DFT results

cubic ZrPtPdIn (110) (F-43m), 6.9 Å thick layer by PBEsol -> mean density of states in a window of roughly ±0.2 eV centred on EF 0.568 states/eV per atom
cubic ScNbRuRh (110) (F-43m), 13.4 Å thick layer by r²SCAN (remark: doubtful) -> mean density of states in a window of roughly ±0.2 eV centred on EF 0.715 states/eV per atom
Ta2VFe (P4/mmm), (110) surface, 4.3 Å film by PBEsol -> mean density of states in a window of roughly ±0.2 eV centred on EF 1.468 states/eV per atom, maximum local spin moment 0.000 μ_B
monoclinic Pd8ZnIn2 (110) (C2/m), 3.9 Å thick layer by r²SCAN -> mean density of states in a window of roughly ±0.2 eV centred on EF 0.498 states/eV per atom